DFT results

When CsPdBr3 (C2/m, no. 12) is calculated with rev-vdW-DF2, the orientationally averaged effective hole mass (harmonic average) is 2.340 m₀.
When a (010)-oriented ordered Cd0.5Zn0.5S surface (Pna21, no. 33) (film thickness 11.9 Å) is calculated with vdW-DF2 (remark: doubtful: it includes the strain energy of another functional's geometry), the surface energy is 0.4 J/m^2.
We ran HSE06+D3(BJ) on PdBr3 (C2/m, no. 12) (remark: doubtful: it includes the strain energy of another functional's geometry) and found that its heat of formation is -0.4 eV per atom.
When PdCuBr6 (C2/m) is calculated with r2SCAN+D3(BJ), the volume per atom is 28 A^3/atom.